ScCuSnS3 [P21/m], neutral Sn interstitial, 36-atom cell / DFT (r2SCAN) / largest shift of a host atom: 4.318 Å